Calculated properties

amorphous oxide of In and Ga in the atomic ratio 1:5, Ga atom (bonded to 5 O; 3.56 Å from the defect) at an O vacancy (charge +2; the missing O was bonded to 3 Ga; nearest metals Ga at 1.6 Å, Ga at 2.4 Å, Ga at 3.1 Å, In at 3.3 Å and Ga at 3.6 Å) by LAK on r²SCAN geometries (remark: such values missed their lab check; a learned potential made the glass; includes a lasting rearrangement of the glass) → quadrupole coupling C_Q of ⁷¹Ga -13.3 MHz
Si, complex formed by Li at an interstitial site and substitutional Zn, charge 0, spin 1/2, about C1 symmetry, nucleus: Si with 3 Si at 2.33 to 2.37 Å, 1 Zn at 2.50 Å and 1 Li at 2.68 Å, with the most spin by hybrid DFT (HSE06) (remark: probably depends on the cell's size) → net spin on the atom (in its Voronoi cell) 0.192 electrons, net s spin on the atom (in its PAW sphere) 0.010 electrons, net p spin on the atom (in its PAW sphere) 0.081 electrons, net d spin on the atom (in its PAW sphere) 0.001 electrons
amorphous In-Ga-Zn oxide (In:Ga:Zn = 4:1:1), Zn atom (bonded to 4 O; 3.87 Å from the defect) at an O vacancy holding one H (charge +1; as H on metal; the missing O was bonded to 2 In, 1 Ga and 1 Zn; nearest metals Ga at 1.6 Å, Zn at 2.1 Å, In at 2.4 Å, In at 2.5 Å and Ga at 3.2 Å) by DFT (r2SCAN) (remark: such values missed their lab check; a learned potential made the glass) → quadrupole coupling C_Q of ⁶⁷Zn -20.6 MHz, field-gradient asymmetry η 0.71
organosilicate glass (SiCOH) with one methyl group to three Si (modelled as Si30C10O55H30), reaction Si-O + HBr → Si-Br + H-O of one molecule with one Si-O bond, at one 1.63 Å bond picked for a low product, with the attacked Si bonded to 3 O and 1 C, and the leaving O to 2 Si at an angle of 151° to the bond, before the molecule comes by r²SCAN+rVV10 (remark: the glass is a bond-switching model) → Bader charge of the attacked Si 3.15 e, Bader charge of the leaving O -1.65 e
gaseous W(NH2)Br4 by ωB97X-D3(BJ) → dipole moment 2.20 D
hexagonal La₂O₃ (space group P3̄m1), complex formed by La-site Zr and La-site Hf, charge +1, spin 1/2, about Cs symmetry, nucleus: O with 1 Zr at 2.05 Å and 3 La at 2.44 to 2.80 Å, part of the defect, 2.05 Å from the atom with the most spin by r²SCAN on HSE06 geometries (remark: this charge is never the stable one; in a test radical the isotropic part was over 25% off the all-electron value) → isotropic ¹⁷O hyperfine coupling a -10.6 MHz, axial ¹⁷O hyperfine coupling b (A∥ = a + 2b) -1.55 MHz
clean Ir(111), ordered monolayer of the phosphonic acid C18H39O3P (R-PO(OH)2 → RPO3* + H2, R = octadecyl) by optB88-vdW on rev-vdW-DF2 geometries (remark: this kind of calculation missed its lab check) → packing density with the lowest energy per molecule (out of 3.93, 4.49 and 5.24) 4.49 molecules/nm²
Al2SbAs (space group P-4m2), interstitial H, an ordered alloy by hybrid DFT (HSE06) (remark: a lower state may be missing) → highest stable charge 1 e, lowest stable charge -1 e
clean Al(111), ordered monolayer of the carboxylic acid C8H8O2 (R-COOH → RCOO* + ½ H2, R = benzyl), molecular coverage 4.84 nm⁻², 2 per periodic cell by rev-vdW-DF2 (remark: not checked against measurements) → work function of the uncoated surface 4.24 eV
gaseous InCl2(NHtBu), name: (tert-butylamido)dichloroindium by G0W0@ωB97X-D3(BJ)//ωB97X-D3(BJ) (remark: not checked against measurements) → binding energy of occupied level 20 (counted from the highest, with levels of like energy grouped) 25.9 eV, binding energy of occupied level 21 (counted from the highest, with levels of like energy grouped) 25.9 eV, binding energy of occupied level 22 (counted from the highest, with levels of like energy grouped) 27.8 eV
normal Si-O bond in the near-interface region of the HfSiO₄/Si(001) stack, 0.1 Å into the Si from interface 1, the upper (001) face of Si against HfSiO4, total charge 0, reaction: among the atoms of Si-O + H2O, a step that breaks O-H and forms Si-O and O-H by RPBE (remark: one path at one site in one model; not checked against measurements) → reaction energy (final less initial state) 1.09 eV
reaction Cu(Me-amd)* + H* → Cu* + HMe-amd* on Al/Cu-terminated θ-CuAl2(101), HMe-amd: N,N'-dimethylacetamidine, Me-amd: N,N'-dimethylacetamidinate by rev-vdW-DF2 → Cu-N distance in the transition state (breaking bond) 2.12 Å, N-H distance in the transition state (forming bond) 1.40 Å, magnitude of the transition state's imaginary frequency (rigid slab) 1255 cm-1, net Bader charge on the adsorbate in the transition state -1.15 e, zero-point correction to the forward barrier -0.06 eV
α-cristobalite SiO2(101) with 4.9 single silanols per nm², band of the Zr-O stretch of OH bonded to Hf and Zr (mixed with the Hf-O stretch of O bonded to Hf and Zr; one mode per cell) at the reacting site after the step Zr-O-H* + Hf(NMe2)4 → Zr-O-Hf(NMe2)3* + HNMe2 (earlier: ZrCl4 binds at O-H and loses Cl as HCl, then H2O replaces the grafted group's Cl with OH, releasing HCl (three times)), 1.6 nm² cell by rev-vdW-DF2 (remark: the product may have lower forms) → mean length of the stretching bonds 2.066 Å
glassy TiSi₂O₆, one He atom, at one cell's bottleneck, in a ring of 2 Ti, 4 Si and 6 O atoms, centred 2 Å from the nearest atom of the undisturbed glass, closest contact He to O 2.32 Å by r²SCAN+rVV10 (remark: not checked against measurements; a learned potential made the glass; counted from a lower form of the glass) → barrier to diffusion (highest point of the easiest path through the glass, relative to the lowest site) 0.31 eV
4H-CSi, complex formed by Si-site vanadium and C-site Cl, 4H polytype, charge +3, spin 1/2, on the quasi-cubic site of C and the quasi-cubic site of Si, about Cs symmetry, nucleus: Si with 4 C at 1.85 to 1.94 Å and 1 V at 2.62 Å, 2.62 Å from the atom with the most spin, mean of 2 alike by hybrid DFT (HSE06) (remark: the isotropic part lacks core polarization) → isotropic ²⁹Si hyperfine coupling a -25.6 MHz, axial ²⁹Si hyperfine coupling b (A∥ = a + 2b) -1.03 MHz
β-Si₃N₄(101̄0) with NH₂ and NH coverages of 4.5 and 4.5 nm⁻², etch step (*N)SiF3 + HF(g) + NH3(g) → *NH + NH3(g) + SiF4(g) (HF breaking the last Si-N back bond, with NH3 as the proton's relay; once the site has reacted with 2 HF; the site also has a dative bond to *NH2), periodic slab with a lateral area of 1.32 nm² by RPBE//r²SCAN+rVV10 (remark: not checked against measurements) → co-adsorption energy of both molecules before reaction (negative if bound) -0.76 eV, reaction energy (from the separated reactants to the separated products) -1.07 eV, reaction energy (from the separated reactants to the adsorbed products, before desorption) -1.44 eV, desorption energy of both gaseous products 0.37 eV
H_i near the interface between amorphous SiO₂ and β-Ga₂O₃(010), 0.6 Å inside a-SiO₂ from interface 2, coordinated by 1 O (q = +1) or 1 Ga (q = -1) by HISS (remark: one site in one model; the same calculation in HSE06 missed its lab check) → effective correlation energy U (charge 0) -5.00 eV
gaseous AlMe2(iPr-amd), name: (N,N'-diisopropylacetamidinato)dimethylaluminium by PBE0-D3(BJ)//ωB97X-D3(BJ) (remark: not checked against measurements; the ion is at best metastable; a dipole-bound anion wouldn't show in this basis) → adiabatic electron affinity -0.59 eV
the gas-phase ion-pair formation e⁻ + Pt(CO)3(SMe2) → Pt(CO)3⁻ + Me2S⁺ + e⁻ by ωB97M-V//ωB97X-D3(BJ) (remark: not checked against measurements) → thermochemical threshold energy at 0 K 7.90 eV
short-circuited metal-insulator-metal stack (metal: Al(111), insulator: wurtzite Al₀.₆₇Sc₀.₃₃N(0001)), 8 cation planes thick, ordered alloy with zigzag chains of the rarer cation, fcc Al strained to fit the film, abrupt single-domain model, polarized from bottom to top, with one N vacancy in the outermost layer at the bottom interface, one per 55 Å², neutral cell, planes counted from the interface that the polarization points away from by r²SCAN+rVV10 (remark: not checked against measurements; an electrode reconstructed) → mean cation Bader charge in cation plane 1 1.99 e, mean cation Bader charge in cation plane 2 2.23 e, mean cation Bader charge in cation plane 3 2.22 e, mean cation Bader charge in cation plane 4 2.23 e, mean cation Bader charge in cation plane 5 2.23 e, mean cation Bader charge in cation plane 6 2.23 e
unpassivated (110) face of rutile-structured SnO₂, ordered monolayer of the thiol C11H22S (R-SH → RS* + H*, R = undec-10-enyl, H* on a surface anion), molecular coverage 4.66 nm⁻², 2 per periodic cell by optB88-vdW on rev-vdW-DF2 geometries (remark: not checked against measurements; sensitive to the slab's thickness) → reaction energy per molecule (from the uncoated surface and the gas, negative if favourable) -2.42 eV
amorphous oxide of Ga and Zn in the atomic ratio 1:2, O atom (bonded to 1 Ga and 2 Zn; 2.55 Å from the defect) at interstitial H (charge -1; as H on metal; nearest metals Zn at 1.7 Å, Zn at 1.8 Å, Zn at 1.9 Å, Zn at 2.6 Å and Zn at 3.3 Å) by LAK on r²SCAN geometries (remark: such values missed their lab check; a learned potential made the glass; usually not the lowest form at this charge) → quadrupole coupling C_Q of ¹⁷O 4.38 MHz
amorphous oxide of In and Zn in the atomic ratio 2:1, O atom (neighbours In at 2.08 Å (which has 5 O), In at 2.15 Å (6 O), In at 2.19 Å (6 O), In at 2.23 Å (6 O)), quenched structure 4, no defects, broadening of 1 eV, energy axis shifted so the ZnO peak matches experiment by r²SCAN with half a core hole (remark: such values missed their lab check; a learned potential made the glass) → onset of the O K-edge absorption (where the cross-section reaches 0.25 Mb) 531.80 eV, centroid of the O K-edge absorption (over 528 to 548 eV) 538.61 eV, peak energy of the O K-edge absorption (1st of 2 peaks) 534.0 eV, peak energy of the O K-edge absorption (2nd of 2 peaks) 539.3 eV
hydroxylated α-Al2O3(0001), with 15.3 bridging OH per nm², band of the O-H stretch of hydrogen-bonded OH bonded to two Al (the lower in wavenumber of 2 such; one mode per cell) at the reacting site before the step O-SiMe3* + Al2Me6 → O-Al2Me5* + SiMe4 (earlier: SiMe3(NMe2) binds at O-H and loses NMe2 as HNMe2), 1.4 nm² cell by DFT (PBEsol) (remark: not checked against measurements; rough, from few k-points) → infrared intensity (per cell, summed over both in-plane directions) 610 km/mol